Simulation summary

wurtzite-type AlN doped with beryllium on 2.08% of the cation sites and oxygen on 2.08% of the anion sites, stress-free, single Al₄₇BeN₄₇O special quasirandom structure, lowest-barrier path found without constraints for polarization reversal in 48 formula units by r²SCAN+rVV10 -> volume per cation site (at the transition state) 21.06 Å³, c/a ratio (at the transition state) 1.616, computed band gap (at the transition state) 4.37 eV
one Cr atom on free-standing pristine monolayer h-BN by RPBE on r²SCAN+rVV10 geometries (remark: the same calculation in r2SCAN+rVV10 missed its lab check) -> binding energy (at its deepest site, against the free atom, positive if bound) -0.13 eV, energy relative to the free atom (at the transition state for passing through) 5.78 eV
α-quartz SiO2 (P3221), Al on Si's site next to As on Si's site, charge 0 by r²SCAN (remark: such values missed their lab check) -> initial-state O 1s binding-energy shift from the perfect crystal (one atom 0.7 Å from the defect's centre) 0.78 eV, initial-state O 1s binding-energy shift from the perfect crystal (one atom 2.3 Å from the defect's centre, the lower in value of 2 sorts there) -1.20 eV, initial-state O 1s binding-energy shift from the perfect crystal (one atom 2.3 Å from the defect's centre, the higher in value of 2 sorts there) 1.52 eV, initial-state O 1s binding-energy shift from the perfect crystal (one atom 2.7 Å from the defect's centre, the lower in value of 2 sorts there) -1.30 eV, initial-state O 1s binding-energy shift from the perfect crystal (one atom 2.7 Å from the defect's centre, the higher in value of 2 sorts there) 1.55 eV, initial-state O 1s binding-energy shift from the perfect crystal (one atom 2.8 Å from the defect's centre) -1.29 eV
Ru₂Si (Pnma) by PBEsol on rescaled r²SCAN geometries (remark: not checked against measurements) -> bulk ballistic conductance per area at 300 K (along [100]) 0.515 ×10¹⁵ S/m²
GeNV₃ (Cmcm), at the r2SCAN equilibrium geometry, lattice constants ordered a < c < b by r²SCAN (remark: a lower, magnetic state may exist) -> ballistic conductance per area (across the (111) plane) 0.640 ×10¹⁵ S/m²
dissociative electron capture by gaseous SbF₂ to give SbF⁻ and atomic fluorine by B2GP-PLYP-D3(BJ)//ωB97X-D3(BJ) (remark: not checked against measurements) -> thermochemical threshold energy at 0 K 3.25 eV
third transition state in the aqueous oxidation of the In-As bond of In(OH)2(H2O)-AsH2 (a cluster model of InAs) by H2O2 with H3O⁺, 3 further explicit waters, etchant at 1 mol/L, its parts already together, multistep oxidation; at this point: In-O forms by B3LYP-D4/C-PCM -> In-As distance (bond to the leaving group) 2.750 Å, magnitude of the imaginary frequency 96 cm-1, In-O distance (forming bond) 3.031 Å, angle between the forming bond and the bond to the leaving group 85 degrees
acetone adsorbed on Ru(0001), with a full layer of H in fcc hollows, molecularly adsorbed at 0.99 per nm² by r²SCAN+rVV10 (remark: at best metastable, as a reacted form is lower in r2SCAN+rVV10) -> deformation energy of the surface 0.00 eV, deformation energy of the adsorbate 0.00 eV, interaction energy of the deformed adsorbate and surface -0.41 eV, nonlocal dispersion term of the adsorption energy -0.29 eV
gas-phase reaction MoOF2 → MoF2 + O by optB88-vdW//PBE0-D3(BJ) (remark: not checked against measurements) -> reaction enthalpy at 298 K 718.7 kJ/mol
gaseous Ir(PF3), name: (trifluorophosphine)iridium by ωB97M-V//ωB97X-D3(BJ) -> Ir 5d share of the orbital emptied by vertical ionization 51 %, Ir 6s share of the orbital emptied by vertical ionization 43 %, root-mean-square radius of the orbital emptied by vertical ionization 1.5 Å
amorphous In-Ga-Zn oxide (In:Ga:Zn = 2:2:1), O atom (bonded to 3 In and 1 Ga at 1.88 to 2.48 Å), defect-free, quenched sample 5 by LAK on r²SCAN geometries (remark: such values missed their lab check; a learned potential made the glass) -> quadrupole coupling C_Q of ¹⁷O -3.48 MHz
SiBrI* → SiBr* + I* on the Si-terminated tetragonal MoSi₂(112) surface by RPBE//rev-vdW-DF2 -> activation barrier from the adsorbed reactant 0.07 eV
a-HfO₂ (6.7 OH/nm²), ethanol adsorbed, surface cell area 1.19 nm² by ωB97M-V//r²SCAN+rVV10 (remark: not checked against measurements; one patch of a glass that a learned potential made) -> molecular adsorption energy (negative if bound) -1.21 eV
borosilicate glass with an atomic ratio B:Si = 4:15 (modeled as Si₃₀B₈O₇₂), one Ar atom, at the bottleneck of one simulation cell, within a ring of 6 Si, 2 B and 8 O, centered 2.02 Å from the nearest atom of the unperturbed glass, shortest contact Ar···O 2.57 Å by rev-vdW-DF2 on r²SCAN+rVV10 geometries (remark: not checked against measurements; the glass is a bond-switching model) -> barrier to permeation (highest point of the easiest path through the glass, relative to the free gas) 1.34 eV, barrier to diffusion (highest point of the easiest path through the glass, relative to the lowest site) 1.61 eV
supported Pt_6 cluster on bare c-TaN(100) with a distorted substrate, lowest-energy 3D or upright configuration by GGA-PBEsol (remark: the thin slab's layers came apart, and that gain counts as binding; a soft, vacancy-free slab, unlike the real crystal) -> shortest Pt-Pt distance within the cluster 2.58 Å, shortest distance to a surface Ta atom 2.42 Å, net Bader charge on the cluster -2.77 e, net Hirshfeld spin moment on the cluster 0.0 μB, adhesion energy against the free cluster frozen in this shape (positive if bound) 14.33 eV
adsorbate-free Mo(110) surface, ordered monolayer of the alkyne C6H10 (R-C≡CH → RCC* + ½ H2, R = butyl), 2-molecule cell, 4.09 molecules/nm² by rev-vdW-DF2 -> number of gauche bonds in the tails 0 per cell, mean number of bonds to the surface 6 per molecule, mean bond length from the molecule's C to the surface's Mo 2.22 Å